Calculated properties

At the LDA (VWN) level, trigonal RuSF in P3m1 shows a total magnetic moment per atom of 0.0 Bohr magnetons per atom. According to mBEEF, tetragonal Mn2CoZn in P4mm (-0.75% equibiaxial strain in (100)) has a total magnetic moment per atom of 2.3 Bohr magnetons per atom. According to r²SCAN, cubic MgYNiCu in F-43m (in the MgScNiCu lattice) has a total magnetic moment per atom of 0.0 Bohr magnetons per atom. According to GGA-PBEsol, B2 CoFe in Pm-3m (+1.2% biaxial strain in the (110) plane) has a total magnetic moment per atom of 2.3 Bohr magnetons per atom. As measured, unstrained CoFe (Pm-3m) has a saturation moment per atom of 2.5 μB (0 K). According to GGA-PBEsol, CoPdAgIn in Pmmm (+4.5% shear strain between [001] and [010]) (remark: doubtful: it relaxed to a cell whose proportions differ from the given one's by over 8%) has a total magnetic moment per atom of 0.3 Bohr magnetons per atom. At the DD-RSH-CAM level, trigonal LiRuF6 in P312 (-1.2% equibiaxial strain in (0001)) shows a total magnetic moment per atom of 0.4 Bohr magnetons per atom. At the r2SCAN+rVV10 level, hexagonal TiMnPb in P6_3/mmc (remark: doubtful) shows a total magnetic moment per atom of 0.7 Bohr magnetons per atom. At the HLE16 level, Ca2VO3 in Immm (-1.6% uniaxial strain along [010]) shows a total magnetic moment per atom of 0.0 Bohr magnetons per atom. At the GGA-PBEsol level, tetragonal Y6Co4NiPd in I4/mmm (uniaxial strain ε = -1.2% along [100]) shows a total magnetic moment per atom of 0.1 Bohr magnetons per atom. At the GGA-PBEsol level, hexagonal CsNdS2 in P6_3/mmc shows a total magnetic moment per atom of 0.8 Bohr magnetons per atom. At the HSE level, trigonal Ce2O2Se (cerium oxyselenide) in P-3m1 shows a total magnetic moment per atom of 0.4 Bohr magnetons per atom. At the GGA-PBEsol level, YFeB2O6 in R-3 (remark: not the ground state) shows a total magnetic moment per atom of 0.5 Bohr magnetons per atom. According to GGA-PBEsol, GdPd2In in Fm-3m (+2% biaxial strain in the (001) plane) has a total magnetic moment per atom of 1.8 Bohr magnetons per atom. At the vdW-DF-cx level, hexagonal HfMnGe in P-62m shows a total magnetic moment per atom of 0.8 Bohr magnetons per atom. According to optB88-vdW, tetragonal TiV2Mn3 in P4/mmm (remark: doubtful) has a total magnetic moment per atom of 0.1 Bohr magnetons per atom. At the SOGGA11 level, Fe6SnSi in P4/mmm shows a total magnetic moment per atom of 1.4 Bohr magnetons per atom. At the rSCAN level, L12 TiCo3 in Pm-3m (+0.75% biaxial strain in the (001) plane) (remark: doubtful) shows a total magnetic moment per atom of 0.7 Bohr magnetons per atom. At the r2SCAN+SOC level, rhombohedral Ti2FeB6 in R-3m shows a total magnetic moment per atom of 0.4 Bohr magnetons per atom. According to PBEsol+SOC, orthorhombic CoCuIn2 in Imm2 has a total magnetic moment per atom of 0.1 Bohr magnetons per atom. At the HSE level, tetragonal Co2B (dicobalt boride) in I4/mcm (-0.8% equibiaxial strain in (001)) shows a total magnetic moment per atom of 1.0 Bohr magnetons per atom. Experiment gives unstrained Co2B (Al2Cu type, I4/mcm) a saturation moment per atom of 0.507 μB (bulk magnetic measurements). According to BEEF-vdW, cubic Ti2PdAg in Fm-3m (in the Sc2PdAg lattice) has a total magnetic moment per atom of 0.7 Bohr magnetons per atom. According to r²SCAN, tetragonal CaRhCoP2 in I-4m2 (+4.5% shear deformation between [110] and [001]) has a total magnetic moment per atom of 0.2 Bohr magnetons per atom. At the r2SCAN+SOC level, tetragonal CaFe2Al3 in P4/mmm shows a total magnetic moment per atom of 0.8 Bohr magnetons per atom. At the LDA level, orthorhombic Co2Al2GaSi in Imma shows a total magnetic moment per atom of 0.0 Bohr magnetons per atom.